Calculated properties

According to r2SCAN on HSE06 geometries, the F_O–N_O pair in theta-aluminium oxide (charge -1, spin 1/2, on the O site with 3 Al at a mean 1.83 Å and the O site with 4 Al at a mean 1.93 Å, about C1 symmetry, nucleus: O with 3 Al at 1.77 to 1.79 Å, 1.77 Å from the atom with the most spin) (remark: this charge is never the stable one) has an oxygen-17 quadrupole coupling constant (QCC) of 2.74 MHz and an atomic spin population (Voronoi partitioning) of 0.086 electrons.
At the rev-vdW-DF2 level, Ni(iPr-dad)2 adsorbed on Al-terminated Ni2Al3(10-11) (iPr-dad: 1,4-diisopropyl-1,4-diazabutadiene) (remark: this method missed its lab check on binding energies) shows a ΔG_ads (harmonic approximation, 200 °C, 10 Pa) of -1.02 eV, a ΔG_ads (harmonic approximation, 300 °C, 10 Pa) of -0.71 eV and a ΔG_ads (harmonic approximation, 400 °C, 10 Pa) of -0.40 eV.
At the HSE06 ΔSCF on r2SCAN+rVV10 geometries level, a Cl atom (bonded to Mo; accepting an H bond from O; one of 2 alike) of intact adsorbed MoCl5 on low-cristobalite SiO2 (101) facet carrying trimethylsilyloxy groups at 2.4/nm² and OH at 2.4/nm² (adsorbed at an areal density of 0.61/nm²) (remark: its lab check passed, but had no case like this; one of several forms of this termination) shows a Cl 2p3/2 core ionization energy (relative to the vacuum level of the surface with no adsorbate, calibrated using one experimental peak) of 203.77 eV.
According to r²SCAN, the In_Hf–Zr_Hf pair in m-hafnium dioxide (charge -1, atom: Zr with 7 O at 2.01 to 2.28 Å, part of the defect) has a ground-state Bader charge of Zr of 2.65 e.
At the DD-r2SCAN level, the Ga_Al–V_N pair in AlN (aluminium nitride) (spin-polarized, total moment 1 μB at charge state 0 and 0 μB at charge state -1, not the lowest-energy structure but a metastable one at charge state 0) (remark: a lower electronic state was found; such barriers missed their lab check, and real ones can be far lower) shows a classical barrier for electron capture at charge state 0 (configuration-coordinate diagram) of 0.18 eV and a ΔEb for e⁻ capture (Marcus), initial charge state 0 of 0.15 eV.
According to transition-state theory with Eckart tunneling on PBE0-D3(BJ)//ωB97X-D3(BJ), the bimolecular gas-phase exchange SiH2ICH2CH3 + Zn(C2H5)2 → SiH2(CH2CH3)2 + Zn(C2H5)I (remark: not checked against measurements) has a decadic logarithm of the reaction rate constant in cm³ per molecule per second at 100 °C in the high-pressure limit of -26.4, a decadic logarithm of the reaction rate constant in cm³ per molecule per second at 200 °C in the high-pressure limit of -24.3, a decadic logarithm of the reaction rate constant in cm³ per molecule per second at 300 °C in the high-pressure limit of -22.8 and a decadic logarithm of the reaction rate constant in cm³ per molecule per second at 400 °C in the high-pressure limit of -21.8.
According to r2SCAN+rVV10, the band of the In-O stretch of OH bonded to Al and In (mixed with the bend of OH bonded to Al and In; the lower in wavenumber of 2 such; one mode per cell) at the reacting site before the step O-H* + O-AlMe2* → (O)2AlMe* + CH4 (earlier: AlMe3 monomer binds at O-H and loses Me as CH4) on a-InGaZnO4 with 6.9 surface OH sites per nm² (computational cell 1.2 nm² in area) (remark: such values missed their lab check in r2SCAN+rVV10; one small patch, and a learned potential made the glass; noisy force constants; less sure, as it couples to atoms that were held) has a harm. freq. of 361 cm^-1.
According to rev-vdW-DF2, the transition state for diffusion of H into the N-terminated ε-TaN(10-11) surface (9.5 at./nm² of adsorbed H (8 per simulation cell), path linking the weakest-bound atom's most stable surface and subsurface (to 2.15 Å depth) sites, others as surface spectators) (remark: the highest saddle may be that of a move along the surface; the saddle leads to a state with another adatom moved) has a height h of H above the top atoms of the bare surface of 0.08 Å, a distance from the hydrogen atom to its nearest nitrogen neighbor of 1.32 Å, a distance from the hydrogen atom to its nearest tantalum neighbor of 1.94 Å, a distance from H to its nearest H neighbor in the adlayer of 2.75 Å and a partial charge on H from Bader analysis of 0.05 e.
At the r²SCAN level, substitutional Pd on the Ti site in amorphous Ti42Si8N50 (mean value over the sites sampled) (remark: a learned potential made the glass) shows a net atomic charge of Pd from Bader analysis of -0.10 e, a volume of the Bader basin of Pd of 18.1 Å3, a Pd magmom of 0 μB and a NN distance around Pd of 2.14 Å.
At the r2SCAN ΔSCF on r2SCAN+rVV10 geometries level, a surface Mo atom (bonded to 10 Mo, and to Se of the adsorbate; 0.1 Å above the adsorbate-free surface's top heavy atom; one of 2 alike) beside intact adsorbed H2Se on clean Mo(110) surface (adsorbed at an areal density of 0.89/nm²) (remark: its lab check passed, but had no case like this; at best metastable, as a reacted form is lower) shows a Mo 3d5/2 core-level binding energy relative to EF (calibrated against one experimental peak) of 227.71 eV, a Mo 3d5/2 core-level shift with respect to the substrate line of -0.18 eV, an initial-state part of BE(Mo 3d5/2) − BE(substrate Mo 3d5/2) of -0.06 eV and a final-state term of ΔEB(Mo 3d5/2) relative to the substrate peak of -0.12 eV.
At the r2SCAN-D4/SMD//B3LYP-D4 with 12 explicit outer waters level, the aqueous half-reaction [VO2F(OH)]⁻ + H2O + e⁻ ⇌ [VOF(OH)3]²⁻ (remark: the method's mean absolute error on like measurements is 0.30 V) shows an E°_red (vs. SHE) of -0.31 V.
According to r2SCAN molecular dynamics, a recoiling Si atom in Si2N2O (sinoite structure, axes c < b < a, bonded to 3 N and 1 O, 200-atom cell at 0 K, kicked along [0.4 -1 0.14], 32° from pointing at a bonded neighbour, on a line that passes 0.5 Å from the Si atom 3.0 Å ahead, one trajectory after a recoil of 56.3 eV) has an E_kin of the PKA at 3.44 fs of 45.07 eV, an E_kin of the PKA at 5.24 fs of 34.70 eV, an E_kin of the PKA at 7.24 fs of 28.68 eV, an E_kin of the PKA at 11.14 fs of 18.07 eV, an E_kin of the PKA at 17.09 fs of 2.65 eV and an E_kin of the PKA at 24.18 fs of 0.33 eV.
According to HSE06, the Hf_Ge–N_O pair in alpha-quartz germanium oxide (charge +1, spin 1, about C1 symmetry, nucleus: O with 1 Ge at 1.73 Å and 1 Hf at 1.92 Å, 2.82 Å from the atom with the most spin) has an isotropic hyperfine interaction with the oxygen-17 nucleus of -4.65 MHz, an electron–nuclear dipolar coupling constant T for ¹⁷O (A∥ = A_iso + 2T) of -2.09 MHz, an oxygen-17 quadrupole coupling constant (QCC) of -4.88 MHz, a η of 0.14, an atomic spin population (Voronoi partitioning) of 0.023 electrons and a site-projected net spin of s character (PAW sphere) of 0.001 electrons.
At the HSE06 ΔSCF level, an O atom (bonded to 2 Si at 1.64 to 1.66 Å with an angle of 161°; 2.6 Å from the defect's centre; 2.9 Å into the amorphous SiO2 from the interface) at an O vacancy (charge 0; 2.2 Å into the amorphous SiO2 from the interface) in a stack of SiO2 on Si0.5Ge0.5(001) biaxially strained to the Si lattice constant (remark: atoms' shifts narrowly missed their lab check; one small model of the interface; the alloy is an ordered stand-in) shows an O 1s chemical shift relative to the same atom in the absence of the defect of -0.31 eV.
According to r2SCAN+rVV10//rev-vdW-DF2, C2H2* on Rh(100) (remark: the same calculation in rev-vdW-DF2 missed its lab check) has a ΔE_ads (negative for stable adsorption) of -3.66 eV and a formation energy relative to CH4(g) and H2(g) of 1.25 eV.
According to r2SCAN+rVV10 on r2SCAN geometries, one additional Ir atom in a low-density amorphous SiO2 network (charge state q = 0, arithmetic mean over cells) (remark: not checked against measurements; the glass is a bond-switching model) has a ΔE‡ for 10 Å migration from the lowest-energy site of 2.39 eV.